We ran r2SCAN+rVV10//rev-vdW-DF2 on the surface reaction C5H5* + O* → cyclo[CCHCHCHCH]* + OH* over Rh(100) (remark: the same calculation in rev-vdW-DF2 missed its lab check) and found that its reaction barrier referenced to the separately adsorbed reactants is 1.32 eV.

We ran optB88-vdW//rev-vdW-DF2 on the reaction Ru(C2H5)Cp(CO)2* + O* → Ru(C2H5)(CO)2* + cyclo[CH(O)CHCHCHCH]* on Ru(10-11) (remark: the same calculation in rev-vdW-DF2 missed its lab check; the saddle is only one stage's, and another may be higher; the barrier may be far too high, as the path may not begin at the reactant's lowest pose; DFT didn't follow the whole path) and found that its reaction barrier referenced to the separately adsorbed reactants is 1.37 eV.

When the reaction MoBr* + H* → Mo* + HBr* on Mo/Si-terminated tetragonal MoSi2(110) is calculated with r2SCAN+rVV10//rev-vdW-DF2 (remark: the same calculation in rev-vdW-DF2 missed its lab check; a lower path, on which other bonds change too, may exist), the reaction barrier referenced to the separately adsorbed reactants is 2.24 eV.

When the reaction TiF4* + Si* → TiF3* + SiF* on Si/Ti-terminated C54-TiSi2(131) (axes a < b < c) is calculated with r2SCAN+rVV10//rev-vdW-DF2 (remark: the same calculation in rev-vdW-DF2 missed its lab check), the reaction barrier referenced to the separately adsorbed reactants is 1.10 eV.

When the reaction NiCl* + H* → Ni* + HCl* on Al-terminated NiAl(100) is calculated with r2SCAN+rVV10//rev-vdW-DF2 (remark: the same calculation in rev-vdW-DF2 missed its lab check; freeing the products takes more than this barrier; the path's real top is probably higher; only an estimate, as no saddle converged; a reactant or product has no intact minimum), the reaction barrier referenced to the separately adsorbed reactants is 2.55 eV.

We ran RPBE//rev-vdW-DF2 on the reaction MoCp(CO)2(NO)* + O* → Mo(CO)2(NO)* + cyclo[CH(O)CHCHCHCH]* on Mo(110) precovered with 4.6 O per nm² (A = 1.75 nm²) (remark: only an estimate, as no saddle converged; further bonds break past the saddle) and found that its reaction barrier referenced to the separately adsorbed reactants is 4.79 eV.

We ran RPBE//rev-vdW-DF2 on the surface step CH2CHO* + O* → CH2CO* + OH* on the (111) face of platinum and found that its reaction barrier referenced to the separately adsorbed reactants is 1.06 eV.

We ran r2SCAN+rVV10//rev-vdW-DF2 on the reaction of adsorbed AlH2 with adsorbed CuI to form adsorbed AlH2I and an adsorbed copper atom on Al/Cu-terminated θ-CuAl2(101) (remark: the same calculation in rev-vdW-DF2 missed its lab check) and found that its reaction barrier referenced to the separately adsorbed reactants is 0.41 eV.

When the elementary step Ru(CH3)Cl3* + H* → RuCl3* + CH4* on Al/Ru-terminated RuAl(110) is calculated with rev-vdW-DF2 (remark: this method missed its lab check; the saddle is only one stage's, and another may be higher; DFT didn't follow the whole path), the reaction barrier referenced to the separately adsorbed reactants is 0.93 eV.

When the reaction WO2(C2H5)Cl* + H* → WO2Cl* + C2H6* on W(110) is calculated with r2SCAN+rVV10//rev-vdW-DF2 (remark: the same calculation in rev-vdW-DF2 missed its lab check), the reaction barrier referenced to the separately adsorbed reactants is 1.64 eV.

When the reaction of adsorbed H2 with adsorbed Cl to give adsorbed HCl and adsorbed H on the (100) surface of HfN terminated by both Hf and N is calculated with RPBE//rev-vdW-DF2 (remark: freeing the products takes more than this barrier; the path's real top is probably higher; probably too high; only an estimate, as no saddle converged; a reactant or product has no intact minimum), the reaction barrier referenced to the separately adsorbed reactants is 1.91 eV.

We ran rev-vdW-DF2 on the reaction ZrCp2Cl2* + Al(CH3)3* → ZrCp2Cl* + Al(CH3)3Cl* on Al-terminated D023-ZrAl3(110) (remark: this method missed its lab check; the path may rise further; only an estimate, as no saddle converged) and found that its reaction barrier referenced to the separately adsorbed reactants is 0.60 eV.

We ran optB88-vdW//rev-vdW-DF2 on the reaction cyclo[CCHCHCHCHCH]* + O* → cyclo[CCCHCHCHCH]* + OH* on Ir(100) (remark: the same calculation in rev-vdW-DF2 missed its lab check; the barrier may be too low, as DFT didn't follow the whole path) and found that its reaction barrier referenced to the separately adsorbed reactants is 0.84 eV.

We ran r2SCAN+rVV10//rev-vdW-DF2 on Al(CH3)2Cl2* + Cu* ⟶ Al(CH3)Cl2* + Cu(CH3)* on the mixed Al-Cu termination of the η2 phase of CuAl, (001) with axes b < c < a (remark: the same calculation in rev-vdW-DF2 missed its lab check; the saddle is only one stage's, and another may be higher; DFT didn't follow the whole path) and found that its reaction barrier referenced to the separately adsorbed reactants is 0.52 eV.